First-principles data

tetragonal GeO₂ (#82), N at the O position (NO) (site 2 of 2), 1 in 24
functional: DFT-HSE06
substitution energy: 4.72 eV

TiAgZn6 (P4/mmm), Au substituting for Zn (next to 2 Ag, 2 Ti and 8 Zn), 1 in 24
functional: DFT-r2SCAN
substitution energy: -0.48 eV

rhombohedral MgTiF₆ (#148), Ga at the Ti position (GaTi), 1 in 4
functional: optPBE-vdW
remark: doubtful: it includes the strain energy of another functional's geometry
substitution energy: 7.62 eV

tetragonal Ca₂MgPt₄Al₃ (#115), Li at the Mg position (LiMg), 1 in 4
functional: DFT-PBEsol
substitution energy: 0.24 eV

orthorhombic Ba₂Ga₃Sn₅ (#21), Al at the Sn position (AlSn) (site 1 of 4), 1 in 15
functional: PET-MAD-S 1.6 (machine-learned potential)
substitution energy: 0.12 eV

double perovskite Sr2AlTaO6 (Fm-3m), Lu substituting for Sr, 1 in 8
functional: DFT-r2SCAN
substitution energy: 2.09 eV

B2 PdIn, Y at the In position (YIn), 1 in 16
functional: DFT-r2SCAN
substitution energy: -1.11 eV

hexagonal Ni₂Ge (#194), Co at the Ni position (CoNi) (14-fold site), 1 in 24
functional: MACE-MPA-0 (machine-learned potential)
substitution energy: 0.26 eV

orthorhombic Zn₂SnSiN₄ (#31), Ge at the Si position (GeSi), 1 in 4
functional: DFT-r2SCAN
substitution energy: 2.50 eV

orthorhombic In₂Ga₂As₃Sb (#42), Si at the Sb position (SiSb), 1 in 4
functional: PET-OMat-S+D3(BJ) (machine-learned potential)
substitution energy: 0.68 eV

Pd3In (Pm-3m), Sr substituting for In, 1 in 8
functional: DFT-r2SCAN
substitution energy: 0.48 eV

Ti2WRu6Al3 (P-3m1), Hf substituting for Ti, 1 in 6
functional: PET-OMat-S (machine-learned potential)
substitution energy: 0.13 eV

berndtite (SnS₂) (#164), Te at the S position (TeS), 1 in 18
functional: r2SCAN+D3(BJ)
substitution energy: 0.95 eV

orthorhombic Ti₂BrI₅ (#38), S at the I position (SI) (site 2 of 3), 1 in 20
functional: r2SCAN+D3(BJ)-ATM
remark: doubtful: it includes the strain energy of another functional's geometry
substitution energy: -0.22 eV

monoclinic Pb₅CdS₆ (#12), Bi at the Pb position (BiPb) (site 3 of 3), 1 in 15
functional: DFT-r2SCAN
substitution energy: 1.32 eV

cubic NaLaOsH₆ (#216), Mg at the Na position (MgNa), 1 in 8
functional: DFT-r2SCAN
substitution energy: 1.50 eV

Ti₂GaC MAX phase (#194), Li at the Ga position (LiGa), 1 in 8
functional: MS-PBEl
remark: doubtful: it includes the strain energy of another functional's geometry
substitution energy: 2.04 eV

orthorhombic perovskite ZnGeO₃, Pb at the Ge position (PbGe), 1 in 8
functional: DFT-PBEsol
substitution energy: 3.34 eV

trigonal Mo₂CrRuN₄ (#164), O at the N position (ON) (next to 3 Mo and 3 Ru), 1 in 16
functional: DFT-PBEsol
substitution energy: -1.09 eV

delafossite YCuO₂ (#166), Li at the Cu position (LiCu), 1 in 13
functional: DFT-r2SCAN
substitution energy: -2.00 eV

tetragonal Ga₇P₂As₅ (#119), Sb at the As position (SbAs) (site 3 of 3), 1 in 10
functional: DFT (LDA)
remark: doubtful: it includes the strain energy of another functional's geometry
substitution energy: 0.59 eV

BaSi2 (P6/mmm), Fe substituting for Si, 1 in 24
functional: PET-OMat-S (machine-learned potential)
substitution energy: 0.25 eV

rhombohedral BaCa (#166), Y at the Ca position (YCa), 1 in 16
functional: r2SCAN+SOC
remark: doubtful: it includes the strain energy of another functional's geometry
substitution energy: 0.74 eV

MnNiN2 (I-42d), Pt substituting for Ni, 1 in 8
functional: DFT-HSE06
remark: doubtful: the cells may differ in a second way, such as a distortion that only some of them made, so their differences needn't come from the stated change
substitution energy: 0.69 eV